Simulation summary

monoclinic FeNb2TaZr2 in C2/m, #12 by TPSS (remark: doubtful: it includes the strain energy of another functional's geometry) → formation energy -0.1 eV/atom
rhombohedral Al3CuNi in R3m, #160, (11-20) slab, d_slab = 6.9 Å by DFT-HSE06 (remark: doubtful: it includes the strain energy of another functional's geometry) → surface energy σ 1.4 J m-2
VCr5 in Cmmm, (100) surface, 12.0 Å film by DFT-HSE06 → computed band gap E_g 0.0 eV
tetragonal Hf3IrMn2 in P4/mmm, #123 by DFT-r2SCAN → DOS near E_F (about ±0.2 eV) 0.609 states/eV per atom, electron spin polarization in an energy window around E_F -64.70 %, largest atomic spin magnetic moment 0.533 μ_B
monoclinic Al3Ga4N8Sc in Cm, #8, neutral Al vacancy (site 1 of 3), 32-atom host supercell, chemical potentials taken from the elemental phases by DFT (LDA) (remark: doubtful: it includes the strain energy of another functional's geometry) → ΔE_f 8.5 eV
AlMoTi2, (110)-oriented slab, ~14 Å thick, outermost Ti replaced by Nb by mBEEF → DOS near E_F (about ±0.2 eV) 0.755 states/eV per atom
monoclinic Cd3HgMgTe5 in Cm, #8, (0 1 0) slab, d_slab = 9.2 Å by rMS-RPBEl (remark: doubtful: it includes the strain energy of another functional's geometry) → surface energy σ 0.1 J m-2
tetragonal Hf3Mn2Pd in P4/mmm, #123, (1 0 1) slab, d_slab = 9.0 Å by DFT-r2SCAN → work function φ 3.6 eV
Nb2W3Mo4 in P-3m1, (11-20) surface, 8.9 Å film by PET-OMat-S (machine-learned potential) → surface energy σ 2.9 J m-2
rhombohedral Sc2Se3 in R-3m, #166, Br atom occupying a Se lattice site (6-fold site), 1 out of 21 by r2SCAN+D3(BJ) → energy of substitution 1.0 eV
tetragonal Ba2InPd4Sn3 in P-4m2, #115, neutral Pd vacancy (site 2 of 3), 30-atom host supercell, chemical potentials taken from the elemental phases by r2SCAN+SOC (remark: doubtful: it includes the strain energy of another functional's geometry) → ΔE_f 1.2 eV
monoclinic Cd3Mg3S5Te in Cm, #8, As atom occupying a S lattice site (site 3 of 5), 1 out of 15 by DFT-r2SCAN → energy of substitution 2.5 eV
La2CoPtO6 in P21/c, In substituting for Co, 1 in 4 by r2SCAN+rVV10 → total magnetization of the cell 8 μ_B, largest atomic spin magnetic moment 2.556 μ_B
orthorhombic ClGdO3Se in Pnma, #62, (0 1 0) slab, d_slab = 10.5 Å by HISS (remark: doubtful: it includes the strain energy of another functional's geometry) → surface energy σ 0.4 J m-2
GeSi2C2Sn in P1, neutral Sn-on-Ge antisite, 24-atom cell by DFT-HSE06 → computed E_gap (HOMO-LUMO) 0.082 eV
tetragonal Cl2CuFK in I4/mcm, #140, (1 0 0) slab, d_slab = 13.9 Å by DFT (LDA) (remark: doubtful: it includes the strain energy of another functional's geometry) → surface energy σ 0.4 J m-2